Calculations on Fm-3m Al(111) on Fm-3m Mg2Sn(111) with r2SCAN+rVV10 (remark: this method failed a lab check: work of separation) yield a work of separation of 0.978 J/m2.
Calculations on CuZn(110) bonded to zinc oxide (10−10) with r2SCAN+rVV10 (remark: this method failed a lab check: a work of adhesion's change between two substrates) yield a work of separation of 1.42 J/m2, an effective work of adhesion min(W_sep, 2γ_metal) of 1.42 J/m2 and an equilibrium wetting angle θeq of 97.0 °.
With r2SCAN+rVV10, we obtain for copper(111) bonded to V-terminated vanadium aluminum carbide (0001) a work of separation of 4.27 J/m2, an effective work of adhesion min(W_sep, 2γ_metal) of 3.71 J/m2, an equilibrium wetting angle θeq of 0 ° and a separation between the metal and substrate slabs of 2.18 Å.
Calculations on a face-centered cubic rhodium(111)/tetragonal tungsten disilicide (110) stack, lattice match 2 with r2SCAN+rVV10 yield a work of separation of 5.34 J/m2, a shortest interatomic distance across the interface of 2.53 Å and a V_CPD of 0.959 eV.
With r2SCAN+rVV10, we obtain for Pnma SrCaGe(001) on Cmcm Ta3N5(001) a work of separation of 1.95 J/m2, a shortest interatomic distance across the interface of 2.15 Å and an interface dipole of -0.690 eV.
Calculations on Fm-3m CoSi2(111) on C2/c LuNbO4(110), fit 3 with r2SCAN+rVV10 (remark: this method failed a lab check: work of separation) yield a work of separation of 1.15 J/m2.
Calculations on a cubic barium selenide (100)/rhombohedral RbLuO2(10-11) stack with r2SCAN+rVV10 yield a work of separation of 0.310 J/m2, a shortest interatomic distance across the interface of 2.69 Å and an interface dipole of 2.58 eV.
Calculations on a hexagonal Ta2GaC(0001)/face-centered cubic gold(111) stack with r2SCAN+rVV10 yield a work of separation of 4.12 J/m2, a shortest interatomic distance across the interface of 2.67 Å and a V_CPD of -0.0693 eV.